DFT results

Task: estimate the r²SCAN+rVV10 result for a free-standing (01-11) film of 8 cation layers cut from hexagonal (P-3m1) La2O3 (pristine surface, indexed using lattice parameters 3.9, 3.9 and 6.1 Å) (remark: not checked against measurements).
Answer: surface stress along the cell's 3.93 Å edge (positive if tensile) 1.99 N/m, surface stress perpendicular to the cell's 3.93 Å edge (positive if tensile) 1.12 N/m and magnitude of the shear surface stress along the cell's 3.93 Å edge 0.01 N/m

Q: What does optB88-vdW//r²SCAN+rVV10 give for the reaction N-H* + MoO2Cl2 → N-MoO2Cl* + HCl at a full inhibitor layer of trichloro(propyl)silane (bound by Si(nPr)Cl3 + H* → SiC3H7Cl2* + HCl; 2.6 per nm²), less one molecule per cell, on amorphous Si3N4 with 4.3×10¹⁴ cm⁻² NH2 and 4.3×10¹⁴ cm⁻² NH (in-plane cell area 1.16 nm²) (remark: not checked against measurements; its edge-sharing tetrahedra may be unusually reactive; one patch of a glass that a learned potential made; the slab has a lower form)?
A: The reaction energy (from the separated reactants to the separated products) is 0.20 eV.

Task: estimate the HSE06 on r²SCAN geometries result for a Ga atom (bonded to 5 O; 3.61 Å from the defect) at interstitial H (charge +1; as a hydroxyl; nearest metals Ga at 2.4 Å, Ga at 2.6 Å, Ga at 2.6 Å, Ga at 2.8 Å and Ga at 3.4 Å) in amorphous Ga-Zn mixed oxide with a molar Ga-to-Zn ratio of 5:1 (remark: such values missed their lab check; a learned potential made the glass; includes a lasting rearrangement of the glass).
Answer: quadrupole coupling C_Q of ⁷¹Ga 15.3 MHz

Q: What does r2SCAN give for the L1_2 Al3Sc(111)/Si/L1_2 Al3Sc(111) junction with 8.1 Si atoms/nm² (listed from the bottom up, close-packed rows parallel, the two leads twinned) (remark: this method missed its lab check; an idealized interface; the parted faces rebuild)?
A: The work of separation (at the weakest cut) is 2.34 J/m².

Task: estimate the transition-state theory on r²SCAN+rVV10 result for the reaction Ru(tmm)(CO)3 → C7H5O3Ru* + H* (by C-H scission; Ru(tmm)(CO)3 = tricarbonyl(trimethylenemethane)ruthenium) at a full inhibitor layer of trimethoxy(propyl)silane (bound by Si(nPr)(OMe)3 → SiC5H13O2* + CH2O* + ½ H2; 2.0 per nm²) on clean tungsten (110) surface (at a gas pressure of 10 Pa, in a 1.48 nm² simulation cell) (remark: not checked against measurements; an unconfirmed saddle; the inhibitors move aside, over an unknown barrier; with estimated vibrations).
Answer: Arrhenius activation energy of the reaction from the adsorbed state (250 °C) 1.68 eV, log10 of the prefactor of the reaction from the adsorbed state in s⁻¹ (250 °C) 10.3, log10 of the rate constant of the reaction from the adsorbed state in s⁻¹ (250 °C) -5.9, log10 of the reverse rate constant in s⁻¹ (250 °C) 2.3 and log10 of the reaction probability per collision (250 °C) -17.9

Q: What does HSE06-D3(BJ)//r²SCAN+rVV10 give for the reaction Ru(chd)(CO)3 → Ru(chd)(CO)2* + CO (Ru(chd)(CO)3 = tricarbonyl(1,3-cyclohexadiene)ruthenium) at a full inhibitor layer of butylphosphonic acid (bound by BuPO3H2 + OH* → PC4H10O3* + H2O; 3.4 per nm²), less one molecule per cell, on amorphous SiO2 surface bearing 4.1 OH groups per nm² (in-plane cell area 1.45 nm²) (remark: not checked against measurements; one patch of a glass that a learned potential made; the slab has a lower form)?
A: The reaction energy (from the separated reactants to the adsorbed products) is 1.12 eV and the reaction energy (from the separated reactants to the separated products) is 1.27 eV.

Q: What does rev-vdW-DF2 give for CH3CHCH2* → CH2CHCH2* + H* on the Al-terminated θ-CuAl2(001) surface (remark: not checked against measurements)?
A: The reaction energy (each species adsorbed separately) is 0.24 eV.

Q: What does HSE06 on r²SCAN geometries give for an O atom (bonded to 2 In and 1 Zn at 1.93 to 2.16 Å) in amorphous 1:1:4 indium-gallium-zinc oxide (pristine, quenched model 1) (remark: such values missed their lab check; a learned potential made the glass)?
A: The quadrupole coupling C_Q of ¹⁷O is 3.18 MHz.

Task: estimate the r²SCAN+rVV10 result for a capacitor stack at 0 V (film: wurtzite GaN (0001), both electrodes: Ru (0001)) (8 cation planes thick, hcp Ru strained to fit the film, abrupt single-domain model, planes counted from the interface that the polarization points away from) (remark: not checked against measurements).
Answer: out-of-plane polar cation-anion offset in cation plane 1 0.65 Å, out-of-plane polar cation-anion offset in cation plane 2 0.64 Å, out-of-plane polar cation-anion offset in cation plane 3 0.65 Å, out-of-plane polar cation-anion offset in cation plane 4 0.65 Å, out-of-plane polar cation-anion offset in cation plane 5 0.65 Å and out-of-plane polar cation-anion offset in cation plane 6 0.65 Å

Task: estimate the r²SCAN+rVV10 result for SiH4 adsorbed on GaN(0001), with H on three in four of the top Ga atoms (coverage 0.95 × 10¹⁴ cm⁻², molecular state) (remark: not checked against measurements; the slab has an unscreened polarization field).
Answer: adsorption energy (negative if bound) -0.62 eV

Task: estimate the rev-vdW-DF2 result for the reaction Ir(EtCp)* + O* → Ir* + cyclo[C(CH2CH3)(O)CHCHCHCH]* on Ir(111) (remark: this method missed its lab check; the saddle is only one stage's, and another may be higher; the barrier may be too low, as DFT didn't follow the whole path; DFT didn't follow the whole path).
Answer: activation barrier from the separately adsorbed reactants 2.31 eV

Q: What does HSE06 give for Li on Al's site in α-Al2O3 (R-3c) (in its lowest form at each charge) (remark: not checked against measurements)?
A: The relaxation volume (charge -2, Fermi level at the valence band top) is 4.4 Å³, the relaxation volume (charge -2, Fermi level at the conduction band bottom) is -12.0 Å³, the slope of the formation energy with tensile biaxial strain in the (001) plane (charge -2, Fermi level at the valence band top) is -275 meV/% and the slope of the formation energy with tensile strain under uniaxial stress along [100] (charge -2, Fermi level at the valence band top) is -96 meV/%.

Q: What does HSE06 give for a complex of a H interstitial defect and the O self-interstitial (H_i–O_i) in o-HfO2 (Pca2_1) (ground-state structure at each charge state q) (remark: not checked against measurements)?
A: The relaxation volume (charge +1, Fermi level at the valence band top) is 8.7 Å³, the relaxation volume (charge +1, Fermi level at the conduction band bottom) is 10.1 Å³, the slope of the formation energy with tensile biaxial strain in the (001) plane (charge +1, Fermi level at the valence band top) is -86 meV/% and the slope of the formation energy with tensile strain under uniaxial stress along [100] (charge +1, Fermi level at the valence band top) is -54 meV/%.

Task: estimate the DD-PBE0 result for a substitutional fluorine impurity (F_O) in low-density (4.75 g cm⁻³) amorphous InGaZnO4 (mean over sites, Fermi level at the conduction band minimum, against ½F2 and ½O2) (remark: a learned potential made the glass; not checked against measurements; some of its traps are shallow in r2SCAN, and may ionise in a larger cell).
Answer: formation energy (charge -1) -0.54 eV

Q: What does LAK + Boltzmann transport with a constant mean free path give for Mg4Rh7As6 (Im-3m) (cell and coordinates from the r²SCAN meta-GGA) (remark: the same calculation in r2SCAN missed its lab check)?
A: The apparent carrier density from the size of the mean Hall coefficient at 295 K is 1.35 ×10²² cm⁻³ and the Hall mobility at 295 K per nm of mean free path is 1.63 cm²/(V s).

Task: estimate the r2SCAN result for Al0.67Sc0.33N:O in the held-flat layered hexagonal structure, O on 12.5% of anion sites, compensating cation vacancies on 4.17% of cation sites (zero stress, one Al30Sc16N42O6 special quasirandom structure (SQS)) (remark: not checked against measurements).
Answer: lattice constant a 3.433 Å and lattice constant c 4.279 Å

Q: What does harmonic transition-state theory on RPBE//rev-vdW-DF2 give for the reaction SiH3N(CH3)2* → N(CH3)2* + SiH3* on Si-terminated ZrSi2(021) (axes c < a < b) (remark: the path may rise further; only an estimate, as no saddle converged)?
A: The log10 of the backward rate constant in s⁻¹ (300 °C, per site at unit coverages) is 0.0 and the log10 of the reaction probability per collision from the gas (300 °C) is -9.3.

Q: What does DD-PBE0 give for one added water molecule (whole or as two hydroxyls) in amorphous Ga-Zn oxide (Ga:Zn = 1:1) (at a site beside a void where it rests at charge 0 as two hydroxyls, with O bonded to Ga at 2.01 Å, Zn at 2.10 Å, Ga at 2.14 Å, and O bonded to Ga at 2.01 Å, Zn at 2.04 Å, Fermi level at the conduction band minimum, against water vapour) (remark: a learned potential made the glass; not checked against measurements, and a related check on crystals missed; without dispersion; one site in one model)?
A: The formation energy (charge 0) is -0.29 eV.

Task: estimate the r²SCAN+rVV10 result for a zero-bias MIM junction of FE Hf0.5Zr0.5O2(001) (Pca2_1) with Mo(111) on both sides (8 cation planes thick, ordered alloy, bcc Mo strained to fit the film, abrupt single-domain model, polarization counted from cubic fluorite, at the interface that the polarization points toward) (remark: not checked against measurements; the electrode is strained by up to 6.3%; an electrode reconstructed).
Answer: distance from the film's outermost cations to the electrode's first plane 2.07 Å, buckling of the electrode's first plane 0.17 Å, Bader charge of the nearer half of the electrode -0.65 e/nm², mean Bader charge of the film's outermost O -1.28 e and greatest height of the film's O beyond its outermost cations 0.70 Å

Q: What does optB88-vdW//rev-vdW-DF2 give for C2H6 adsorbed on Rh(111) (remark: the same calculation in rev-vdW-DF2 missed its lab check on binding energies)?
A: The harmonic free energy of adsorption at 10 Pa (200 °C) is 0.60 eV, the harmonic free energy of adsorption at 10 Pa (300 °C) is 0.80 eV and the harmonic free energy of adsorption at 10 Pa (400 °C) is 0.98 eV.

Task: estimate the r2SCAN result for Al0.67Sc0.33N:Ca,O (layered hexagonal, planarity enforced, Ca = 8.33% of cations, O = 8.33% of anions) (zero stress, one Al28Sc16Ca4N44O4 special quasirandom structure (SQS)) (remark: not checked against measurements).
Answer: energy relative to the wurtzite phase 106.4 meV per formula unit

Task: estimate the HISS result for an Y interstitial defect (Y_i) in Si-I (total magnetic moment 1 μB for q = +2 and 2 μB for q = +1) (remark: the spin is unsure; such values missed their lab check).
Answer: emission width at 0 K (electron capture at charge +2) 0.09 eV and emission width at 0 K (hole capture at charge +1) 0.10 eV

Q: What does HSE06 give for Sn on B's site beside a vacancy of N in free-standing monolayer h-BN (remark: such sites, shapes and spins missed their lab check)?
A: The net spin moment (charge +1) is 1 μB, the distance from the Sn atom to its nearest neighbour, N (charge +1) is 2.00 Å, the Bader charge of the Sn atom (charge +1) is 1.19 e, the net spin moment (charge 0) is 0.0 μB, the distance from the Sn atom to its nearest neighbour, N (charge 0) is 2.07 Å and the Bader charge of the Sn atom (charge 0) is 1.13 e.

Task: estimate the rev-vdW-DF2 result for CNH2(a) → NH2(a) + C(a), NiSi2(111), Si termination (remark: not checked against measurements).
Answer: reaction energy (each species adsorbed separately) -0.07 eV

Task: estimate the B2GP-PLYP-D3(BJ)//ωB97X-D3(BJ) result for the gas-phase dissociation CF3CF=CHF → CHFCFCF2 + F (parent molecule: (Z)-1,2,3,3,3-pentafluoropropene) (remark: not checked against measurements).
Answer: bond dissociation energy at 0 K 4.99 eV

Task: estimate the RPBE//rev-vdW-DF2 result for SiFI3 adsorbed on the Si-terminated Mo3Si(110) surface (remark: the same calculation in rev-vdW-DF2 missed its lab check; some starts fell apart, so it may be short-lived).
Answer: adsorption energy (negative if bound) -0.79 eV and formation energy (against HF(g), SiH4(g), HI(g) and H2(g)) -3.60 eV

Task: estimate the PBE0-D3(BJ) result for gaseous [ZnH(OtBu)]2.
Answer: Zn-H distance (centre to ligand) 1.519 Å, shortest Zn-O distance (centre to ligand) 1.933 Å, longest Zn-O distance (centre to ligand) 1.942 Å, intrinsic atomic orbital charge on the central Zn 1.26 e, Bader charge on the central Zn 1.01 e and distance between the two central atoms 2.953 Å

Q: What does r2SCAN give for oxygen vacancy (V_O) close to the interface between amorphous Al2O3 and amorphous In3GaZn2O8 (1.3 Å into the amorphous Al2O3 from interface 1, total charge +1, reaction: H in the O vacancy → the vacancy + H on a nearby anion) (remark: one path at one site in one model; an end point may not be fully relaxed; not checked against measurements)?
A: The reverse barrier is 1.10 eV.

Task: estimate the HSE06 result for an unsaturated bond on a Ge atom bonded to three other Ge atoms, close to the interface of Al2O3 on Ge(001) (top interface Al2O3/Ge(001), no. 1, 0.3 Å on the Ge side) (remark: one site in one model; shallow levels aren't counted; includes a wider rearrangement of the stack).
Answer: stable charge across the gap of Ge 1 e

Q: What does HISS give for interstitial H near Si3N4 on polar GaN faces (5.4 Å into the GaN from interface 2, the N face, (000-1), of GaN against Si3N4, bonded to 1 Ga + 1 N at charge +1, bonded to 3 Ga at charge -1, Fermi level at the VBM of GaN, against H2 molecules) (remark: one site in one model; the H stays a proton, with its electrons on the stack's own atoms; not checked against measurements)?
A: The formation energy (charge 0) is 2.91 eV.

Q: What does PBE0-D3(BJ)//ωB97X-D3(BJ) give for the gas-phase dissociative ionization e⁻ + Ni(MeCp)(allyl) → Ni(MeCp)⁺ + allyl + 2 e⁻ (remark: not checked against measurements; the double hybrid and the other functionals disagree; a ground state's spin is unsure)?
A: The thermochemical threshold energy at 0 K is 9.51 eV.

Task: estimate the r²SCAN-D4//PBE0-D3(BJ) result for the gas-phase reaction TaCl(NH2)4 → Ta(NH2)4 + Cl.
Answer: bond dissociation enthalpy at 298 K 442.6 kJ/mol